{"formula": "Ti3Ga5", "sg": "Pmmm", "case": "Mn substituting for Ti (next to 8 Ga and 4 Ti), 1 in 12", "xc": "r2SCAN+rVV10", "density of states N(E) averaged over approximately EF ± 0.4 eV [states/eV per atom]": 0.468, "near-EF spin polarization [%]": 3.27, "cell spin magnetic moment [μB]": 2.412, "largest on-site spin moment [μB]": 3.618}
{"formula": "PdPt2Te3Se3", "sg": "P31m", "xc": "HSE06+D3(BJ)", "density of states N(E) averaged over approximately EF ± 0.4 eV [states/eV per atom]": 0.245, "energy relative to the composition-weighted average of Pt2PdTe6 and Pt2PdSe6 in their P-31m forms [meV atom⁻¹]": 3.695}